Rb₂KTlF₆ in P2₁/c, no. 14 by r2SCAN => nearest neighbours (Tl–F) 2.17 Å, nearest neighbours (K–F) 2.57 Å, nearest neighbours (Rb–F) 2.81 Å
SrY₁₂Ni₆ in Im3̄, no. 204 by r2SCAN => nearest neighbours (Ni–Ni) 2.41 Å, nearest neighbours (Y–Ni) 2.64 Å, nearest neighbours (Sr–Y) 3.69 Å
CsCrO₃(OH) in P2₁/c, no. 14 by r2SCAN + spin-orbit coupling => valence spin splitting 0.00 meV, valence spin splitting coefficient α 0.00 eV Å, conduction spin splitting 0.00 meV, conduction spin splitting coefficient α 0.00 eV Å
Mg₂Zn in I4/mcm, no. 140 by r2SCAN => elastic constant (C11) 59.5 GPa, elastic constant (C12) 53.5 GPa, elastic constant (C13) 40.2 GPa, elastic constant (C33) 76.2 GPa, elastic constant (C44) 30.4 GPa, elastic constant (C66) 21.9 GPa